ordered GeTe0.5S0.5(001) surface (P21/m) / r2SCAN+rVV10 / surface formation energy: 0.21 J/m^2
Fe8Co2Ga (R3m) / DFT (r2SCAN) / average volume per atom: 11.8 A^3/atom
Ag2Al2TeS3 (C2) / Boltzmann equation in r2SCAN / off-diagonal share of the lattice thermal conductivity at 300 K from r2SCAN Boltzmann transport: 17.70 % / highest-to-lowest directional ratio of lattice thermal conductivity κ_l at 300 K obtained by solving the BTE with r2SCAN force constants: 1.19 / lattice thermal conductivity along the least conductive direction at 300 K (BTE, r2SCAN): 0.72 W/(m·K) / r2SCAN average phonon linewidth-to-frequency ratio at 300 K: 4.7 % / directionally averaged lattice contribution to the thermal conductivity at 300 K (DFT, r2SCAN): 0.775 W/(m·K)
NaMnCl4 (P2/c), temperature: 300 / r2SCAN+rVV10 (remark: without scattering by spins) / lattice thermal conductivity along the most conductive direction at 300 K (dispersion-corrected r2SCAN): 1.2 W/(m·K) / r2SCAN-BTE orientationally averaged lattice thermal conductivity at 300 K in the isotopically pure limit: 0.84 W/(m·K) / a-axis lattice thermal conductivity at 300 K (r2SCAN, phonon BTE): 0.81 W/(m·K) / component of the lattice thermal conductivity tensor along b at 300 K (DFT-r2SCAN, BTE): 0.70 W/(m·K) / c-axis lattice thermal conductivity at 300 K from the Boltzmann transport equation with r2SCAN: 0.93 W/(m·K)
Li4MgAu(10-10) surface (P6/mmm) / DFT (r2SCAN) / vacuum work function: 3.06 eV
Pa5Hf (C2/m) / linear response in r2SCAN / λ_ep (r2SCAN): 0.57
Ag2HgSiTe2Se2 (C2) / Boltzmann equation in r2SCAN / mean relative phonon linewidth at 300 K (BTE, r2SCAN): 10.45 %
Cs2Cu2ZrSe4 (C222) / AMSET (on HSE06's bands) / electron mobility (μ_e) in the PD: 21.0 cm²/Vs / photodiode hole mobility μ_h: 4.7 cm²/Vs
Mg2Rh3Al (Cmmm) / Meep, on r2SCAN / wire-grid polarizer extinction ratio at 193 nm: 16.1 dB / 193 nm transmittance as a wire-grid polarizer: 26 %
Ag4SiO4 (P42/n) / r2SCAN, harmonic / lowest zone-centre optical mode frequency calculated with r2SCAN (negative if imaginary): 45 cm^-1 / maximum Γ-point phonon frequency ω_max (r²SCAN, no non-analytic term correction): 885 cm^-1 / lowest cell-doubling phonon frequency (r2SCAN, negative if imaginary): 31 cm^-1 / most negative vibrational frequency with the r2SCAN meta-GGA (0 if all frequencies are real): 0 cm^-1 / highest r2SCAN phonon frequency: 920 cm^-1 / centre of gravity of the r²SCAN vibrational density of states: 314 cm^-1
Mg2Ni2Ge (C2/c) / DFT (r2SCAN) / root-mean-square band velocity at E_F: 4.59 10⁵ m/s / Drude plasma frequency for E ∥ a: 3.42 eV / ω_p,b: 3.89 eV / c-axis plasma frequency: 5.13 eV
K2GeP2 (Ibam) / perturbation theory (r2SCAN) / high-frequency dielectric constant used as input to AMSET: 5.4
CH2ON4 (P41212) / r2SCAN+rVV10 / bulk modulus B: 15 GPa
Ra2IrO5 (Pnma) / DFT (r2SCAN) / crystal density: 9.39 g/cm³ / formation energy with respect to competing phases: -18 meV atom⁻¹ / E_coh: 5.01 eV atom⁻¹
Ga2S3 (R-3c) / DFT (r2SCAN) / lattice thermal conductivity along the most conductive direction at 300 K (BTE, r2SCAN): 3.90 W/(m·K)
MgMn3Cr8O16 (P-4m2) / r2SCAN+U / crystal density: 4.78 g/cm³ / formation energy with respect to competing phases: 1 meV atom⁻¹